DFT results

rhombohedral zinc tin arsenide [R3m], p-type transport by HSE06 with spin–orbit coupling => Seebeck coefficient at 300 K (doping 1e+18 per cm³) 74 μV/K, Seebeck coefficient at 300 K (doping 1e+19 per cm³) 179 μV/K, Seebeck coefficient at 300 K (doping 1e+20 per cm³) 83 μV/K, Seebeck coefficient at 300 K (doping 1e+21 per cm³) 24 μV/K
CaMgSi [Pnma], electrons by r2SCAN with spin–orbit coupling (remark: The undoped crystal's own electrons and holes change the coefficient by 10 μV/K or more up to 10¹⁸ per cm³ at 300 K, up to 10²⁰ at 600 K and up to 10²⁰ at 900 K, and the second set's often at heavier doping and lower temperature too. Those values hang on the gap, and on giving electrons and holes the same relaxation time. r2SCAN usually makes a gap too narrow. HSE06 gives these bands a gap of 0.29 eV) => Seebeck coefficient at 300 K (doping 1e+18 per cm³) -199 μV/K, Seebeck coefficient at 300 K (doping 1e+19 per cm³) -332 μV/K, Seebeck coefficient at 300 K (doping 1e+20 per cm³) -160 μV/K, Seebeck coefficient at 300 K (doping 1e+21 per cm³) -51 μV/K
MgGaAlSe4 [I-4], electrons by HSE06 with spin–orbit coupling => Seebeck coefficient at 300 K (doping 1e+18 per cm³) -308 μV/K, Seebeck coefficient at 300 K (doping 1e+19 per cm³) -132 μV/K, Seebeck coefficient at 300 K (doping 1e+20 per cm³) -37 μV/K
triclinic scandium(III) sulfide [P-1], n-type conduction by r2SCAN with spin–orbit coupling => Seebeck coefficient at 300 K (doping 1e+18 per cm³) -645 μV/K, Seebeck coefficient at 300 K (doping 1e+19 per cm³) -447 μV/K, Seebeck coefficient at 300 K (doping 1e+20 per cm³) -250 μV/K, Seebeck coefficient at 300 K (doping 1e+21 per cm³) -62 μV/K
trigonal Cr1 Li1 O4 Rb1 [P31c], n-type conduction by HSE06 with spin–orbit coupling (remark: The electrons are so heavy that they may hop rather than move in bands, which the calculation assumes) => Seebeck coefficient at 300 K (doping 1e+18 per cm³) -803 μV/K, Seebeck coefficient at 300 K (doping 1e+19 per cm³) -605 μV/K, Seebeck coefficient at 300 K (doping 1e+20 per cm³) -406 μV/K, Seebeck coefficient at 300 K (doping 1e+21 per cm³) -207 μV/K
rhombohedral As6 O24 Sr1 Zr4 [R-3], n-type conduction by r2SCAN with spin–orbit coupling => Seebeck coefficient at 300 K (doping 1e+18 per cm³) -678 μV/K, Seebeck coefficient at 300 K (doping 1e+19 per cm³) -480 μV/K, Seebeck coefficient at 300 K (doping 1e+20 per cm³) -281 μV/K, Seebeck coefficient at 300 K (doping 1e+21 per cm³) -80 μV/K
rhombohedral O8 Se2 Sr1 Zn1 [R-3], p-type transport by r2SCAN with spin–orbit coupling (remark: The holes are so heavy that they may hop rather than move in bands, which the calculation assumes) => Seebeck coefficient at 300 K (doping 1e+18 per cm³) 818 μV/K, Seebeck coefficient at 300 K (doping 1e+19 per cm³) 620 μV/K, Seebeck coefficient at 300 K (doping 1e+20 per cm³) 421 μV/K, Seebeck coefficient at 300 K (doping 1e+21 per cm³) 222 μV/K
orthorhombic N3 Ta1 Zn2 [Cmc2_1], n-type conduction by r2SCAN with spin–orbit coupling => Seebeck coefficient at 300 K (doping 1e+18 per cm³) -476 μV/K, Seebeck coefficient at 300 K (doping 1e+19 per cm³) -281 μV/K, Seebeck coefficient at 300 K (doping 1e+20 per cm³) -113 μV/K, Seebeck coefficient at 300 K (doping 1e+21 per cm³) -49 μV/K
trigonal Bi1 O6 Sc1 Te1 [P-31c], p-type transport by HSE06 with spin–orbit coupling => Seebeck coefficient at 300 K (doping 1e+18 per cm³) 425 μV/K, Seebeck coefficient at 300 K (doping 1e+19 per cm³) 233 μV/K, Seebeck coefficient at 300 K (doping 1e+20 per cm³) 83 μV/K, Seebeck coefficient at 300 K (doping 1e+21 per cm³) 49 μV/K
tetragonal ordered BeTe0.5Se0.5 [I-42d], p-type transport by HSE06 with spin–orbit coupling => Seebeck coefficient at 300 K (doping 1e+18 per cm³) 451 μV/K, Seebeck coefficient at 300 K (doping 1e+19 per cm³) 264 μV/K, Seebeck coefficient at 300 K (doping 1e+20 per cm³) 115 μV/K, Seebeck coefficient at 300 K (doping 1e+21 per cm³) 36 μV/K
orthorhombic O6 Pd2 Pt1 Zn1 [Cmmm], n-type conduction by r2SCAN with spin–orbit coupling (remark: The undoped crystal's own electrons and holes change the coefficient by 10 μV/K or more up to 10²⁰ per cm³ at 300 K, up to 10²¹ at 600 K and up to 10²¹ at 900 K, and the second set's often at heavier doping and lower temperature too. Those values, of which some even have their sign reversed, hang on the overlap, and on giving electrons and holes the same relaxation time. r2SCAN can close a real gap. HSE06 gives these bands a gap of 0.11 eV) => Seebeck coefficient at 300 K (doping 1e+18 per cm³) 76 μV/K, Seebeck coefficient at 300 K (doping 1e+19 per cm³) 67 μV/K, Seebeck coefficient at 300 K (doping 1e+20 per cm³) -33 μV/K, Seebeck coefficient at 300 K (doping 1e+21 per cm³) -89 μV/K
orthorhombic Au2 Ca1 Se4 Sn1 [I222], p-type transport by HSE06 with spin–orbit coupling => Seebeck coefficient at 300 K (doping 1e+18 per cm³) 464 μV/K, Seebeck coefficient at 300 K (doping 1e+19 per cm³) 269 μV/K, Seebeck coefficient at 300 K (doping 1e+20 per cm³) 99 μV/K, Seebeck coefficient at 300 K (doping 1e+21 per cm³) 23 μV/K
cubic Mg6 O8 Sn1 [Fm-3m], n-type conduction by HSE06 with spin–orbit coupling => Seebeck coefficient at 300 K (doping 1e+18 per cm³) -361 μV/K, Seebeck coefficient at 300 K (doping 1e+19 per cm³) -174 μV/K, Seebeck coefficient at 300 K (doping 1e+20 per cm³) -50 μV/K
tetragonal tungsten(VI) oxide [P4/ncc], n-type conduction by HSE06 with spin–orbit coupling => Seebeck coefficient at 300 K (doping 1e+18 per cm³) -518 μV/K, Seebeck coefficient at 300 K (doping 1e+19 per cm³) -320 μV/K, Seebeck coefficient at 300 K (doping 1e+20 per cm³) -126 μV/K, Seebeck coefficient at 300 K (doping 1e+21 per cm³) -16 μV/K
rhombohedral barium zirconium borate [R-3c], p-type transport by r2SCAN with spin–orbit coupling => Seebeck coefficient at 300 K (doping 1e+18 per cm³) 651 μV/K, Seebeck coefficient at 300 K (doping 1e+19 per cm³) 453 μV/K, Seebeck coefficient at 300 K (doping 1e+20 per cm³) 258 μV/K, Seebeck coefficient at 300 K (doping 1e+21 per cm³) 91 μV/K
jeremejevite Al6(BO3)5F3, p-type transport by r2SCAN with spin–orbit coupling (remark: The holes are so heavy that they may hop rather than move in bands, which the calculation assumes) => Seebeck coefficient at 300 K (doping 1e+18 per cm³) 749 μV/K, Seebeck coefficient at 300 K (doping 1e+19 per cm³) 551 μV/K, Seebeck coefficient at 300 K (doping 1e+20 per cm³) 354 μV/K, Seebeck coefficient at 300 K (doping 1e+21 per cm³) 168 μV/K
orthorhombic B2 Ba1 Se6 [Cmce], n-type conduction by r2SCAN with spin–orbit coupling => Seebeck coefficient at 300 K (doping 1e+18 per cm³) -619 μV/K, Seebeck coefficient at 300 K (doping 1e+19 per cm³) -421 μV/K, Seebeck coefficient at 300 K (doping 1e+20 per cm³) -228 μV/K, Seebeck coefficient at 300 K (doping 1e+21 per cm³) -71 μV/K
Y2Te4O11 [C2/c], electrons by r2SCAN with spin–orbit coupling => Seebeck coefficient at 300 K (doping 1e+18 per cm³) -680 μV/K, Seebeck coefficient at 300 K (doping 1e+19 per cm³) -482 μV/K, Seebeck coefficient at 300 K (doping 1e+20 per cm³) -286 μV/K, Seebeck coefficient at 300 K (doping 1e+21 per cm³) -105 μV/K
tetragonal Li1 Na1 S1 [P4/nmm], p-type transport by r2SCAN with spin–orbit coupling => Seebeck coefficient at 300 K (doping 1e+18 per cm³) 668 μV/K, Seebeck coefficient at 300 K (doping 1e+19 per cm³) 471 μV/K, Seebeck coefficient at 300 K (doping 1e+20 per cm³) 279 μV/K, Seebeck coefficient at 300 K (doping 1e+21 per cm³) 115 μV/K
orthorhombic Ga2 N4 Sr3 [Pnna], p-type transport by r2SCAN with spin–orbit coupling => Seebeck coefficient at 300 K (doping 1e+18 per cm³) 752 μV/K, Seebeck coefficient at 300 K (doping 1e+19 per cm³) 554 μV/K, Seebeck coefficient at 300 K (doping 1e+20 per cm³) 356 μV/K, Seebeck coefficient at 300 K (doping 1e+21 per cm³) 162 μV/K
monoclinic CdCN3H6I3 [Cc], p-type transport by r2SCAN with spin–orbit coupling => Seebeck coefficient at 300 K (doping 1e+18 per cm³) 597 μV/K, Seebeck coefficient at 300 K (doping 1e+19 per cm³) 401 μV/K, Seebeck coefficient at 300 K (doping 1e+20 per cm³) 222 μV/K, Seebeck coefficient at 300 K (doping 1e+21 per cm³) 76 μV/K
monoclinic Al2 As3 Ga1 [Cc], p-type transport by HSE06 with spin–orbit coupling => Seebeck coefficient at 300 K (doping 1e+18 per cm³) 490 μV/K, Seebeck coefficient at 300 K (doping 1e+19 per cm³) 299 μV/K, Seebeck coefficient at 300 K (doping 1e+20 per cm³) 127 μV/K, Seebeck coefficient at 300 K (doping 1e+21 per cm³) 44 μV/K
monoclinic Ag1 Au1 Ba1 Ge1 Se4 [C2], n-type conduction by HSE06 with spin–orbit coupling => Seebeck coefficient at 300 K (doping 1e+18 per cm³) -395 μV/K, Seebeck coefficient at 300 K (doping 1e+19 per cm³) -204 μV/K, Seebeck coefficient at 300 K (doping 1e+20 per cm³) -68 μV/K, Seebeck coefficient at 300 K (doping 1e+21 per cm³) -44 μV/K
tetragonal CALYO [I4mm], n-type conduction by r2SCAN with spin–orbit coupling => Seebeck coefficient at 300 K (doping 1e+18 per cm³) -428 μV/K, Seebeck coefficient at 300 K (doping 1e+19 per cm³) -236 μV/K, Seebeck coefficient at 300 K (doping 1e+20 per cm³) -81 μV/K